## N<sub>2</sub> adsorbed on the Mo(110) surface with 2.3 preadsorbed Cp ligands per nm², 1.75 nm² cell
RPBE//rev-vdW-DF2 results
remark: the same calculation in rev-vdW-DF2 missed its lab check on clean surfaces
adsorption energy, with more negative values meaning stronger binding: -0.60 eV

## F<sub>2</sub>/aminated m-HfO<sub>2</sub>(001) (3.8 μ-NH<sub>2</sub> and 3.8 μ-OH per nm²), coverage 0.95 per nm², intact
ωB97M-V//r2SCAN+rVV10 results
remark: not checked against measurements; the surface is metastable, as it has a lower form; at best metastable, as a reacted form is lower in r2SCAN+rVV10
E<sub>ad</sub> (negative values indicate attraction to the surface): 0.16 eV

## ZrCp(NMe2)3 adsorbed on bare TiN(111), ending in Ti, coverage 0.68 per nm², intact
vdW-DF2 results
remark: the same calculation in r2SCAN+rVV10 missed its lab check; at best metastable, as a reacted form is lower in r2SCAN+rVV10
E<sub>ad</sub> (negative values indicate attraction to the surface): -1.99 eV

## H<sub>2</sub> adsorbed on (110)-oriented, Al/Ir-terminated IrAl after predeposition of 3.9 Al atoms per nm², 1.02 nm² cell
optB88-vdW//rev-vdW-DF2 results
remark: the same calculation in rev-vdW-DF2 missed its lab check on clean surfaces
adsorption energy, with more negative values meaning stronger binding: -0.08 eV

## I adatom on the Ir(111) surface with an initial F areal density of 11.6 nm⁻², 1.03 nm² cell
rev-vdW-DF2 results
remark: this method missed its lab check on clean surfaces
adsorption energy, with more negative values meaning stronger binding: -3.66 eV
change in adsorption energy relative to the clean surface (positive = weaker binding): -0.54 eV

## AlMe2(OiPr) adsorbed on GaN(0001), with OH on three in four of the top Ga atoms and H2O on the rest, coverage 0.95 per nm², intact
HSE06-D3//r2SCAN+rVV10 results
remark: not checked against measurements; the slab has an unscreened polarization field; counts from the monomer, though the vapour can be largely dimers; the surface is metastable, as it has a lower form; at best metastable, as a reacted form is lower in r2SCAN+rVV10
E<sub>ad</sub> (negative values indicate attraction to the surface): -2.15 eV

## RuCl4 on O/Ru(0001) at an O precoverage of 9.8 atoms/nm², 1.02 nm² surface supercell
r2SCAN+rVV10//rev-vdW-DF2 results
remark: the same calculation in rev-vdW-DF2 missed its lab check on clean surfaces; may be bound too weakly, as this method favours another spin
adsorption energy, with more negative values meaning stronger binding: -3.02 eV

## WF<sub>6</sub> on β-Si<sub>3</sub>N<sub>4</sub>(0001) with 6.0 H atoms bonded to surface Si and 6.0 NH groups per nm², coverage 0.67 per nm², intact
RPBE-D3//r2SCAN+rVV10 results
remark: not checked against measurements; the gap nearly closes, so it's sensitive to the cell and method
E<sub>ad</sub> (negative values indicate attraction to the surface): -0.35 eV

## SiH2Cl2 adsorbed on bare Ag(111), coverage 0.87 per nm², intact
vdW-DF2 results
remark: the same calculation in r2SCAN+rVV10 missed its lab check
E<sub>ad</sub> (negative values indicate attraction to the surface): -0.31 eV

## pyridine adsorbed on bare Ni(100), coverage 1.04 per nm², intact
vdW-DF2 results
remark: the same calculation in r2SCAN+rVV10 missed its lab check
E<sub>ad</sub> (negative values indicate attraction to the surface): -0.90 eV

## atomic Br adsorbed on Si-terminated tetragonal WSi2(112) precovered with 6.4 Br per nm², 1.24 nm² cell
rev-vdW-DF2 results
remark: this method missed its lab check on clean surfaces; the surface itself rearranges; the layer rearranges into a higher form than its reference, and a lower one may exist; the layer has a lower arrangement that the search missed
adsorption energy, with more negative values meaning stronger binding: -2.64 eV
change in adsorption energy relative to the clean surface (positive = weaker binding): 0.64 eV

## SiCl<sub>4</sub> adsorbed on the F-precovered (14.5 nm⁻²), Si-terminated (112) surface of tetragonal MoSi<sub>2</sub>, 1.24 nm² cell
r2SCAN+rVV10//rev-vdW-DF2 results
remark: the same calculation in rev-vdW-DF2 missed its lab check on clean surfaces; the surface itself rearranges; the layer has a lower arrangement that the search missed; may include a further rebuilding of the surface
adsorption energy, with more negative values meaning stronger binding: -0.55 eV
change in adsorption energy relative to the clean surface (positive = weaker binding): -0.12 eV